DFT results

- β-Si3N4(0001) surface with 6.0 NH2/nm² and 6.0 NH/nm², reaction N-H* + Si(OMe)4 → N-Si(OMe)3* + MeOH (first ligand exchange), simulation cell of area 1.50 nm²: rev-vdW-DF2//r²SCAN+rVV10 (remark: not checked against measurements) reactant E_ad (negative for exothermic adsorption) -0.62 eV, overall reaction energy ΔE (isolated reactants → isolated products) -0.04 eV, overall reaction energy at the most favourable site found (isolated reactants → isolated products) -0.10 eV, net energy change for adsorption plus surface reaction, starting from separated reactants and excluding product desorption -0.23 eV, energy of desorption of the volatile reaction product 0.19 eV
- α-Al2O3(0001) slab with a fluorinated surface holding 10.2 F per nm², ligand transfer F* + NbCl5 → Cl* + NbFCl4, which hands Cl to a top Al atom (originally bonded to 2 O and 2 F), cell area 1.37 nm²: rev-vdW-DF2//r²SCAN+rVV10 (remark: not checked against measurements; the starting site has a lower form) binding energy of the reactant on the surface before reaction (negative if bound) -1.08 eV, overall reaction energy, separated reactants to separated products -0.01 eV, energy change from the separated reactants to the products as adsorbed, desorption not included -0.97 eV, energy to desorb the gaseous product 0.96 eV